First-principles data

rev-vdW-DF2 gives the band of the O-H stretch of OH bonded to Si (one mode per cell) at the reacting site after the step O-H* + O-Hf(NEtMe)3* → (O)2Hf(NEtMe)2* + HNEtMe (earlier: Hf(NEtMe)4 binds at O-H and loses NEtMe as HNEtMe) on OH-terminated amorphous SiO2 (4.1 OH nm⁻²) (A_cell = 1.5 nm²) (remark: such values missed their lab check in r2SCAN+rVV10; one small patch, and a learned potential made the glass; the product may have lower forms) a harmonic wavenumber of 3624 cm-1.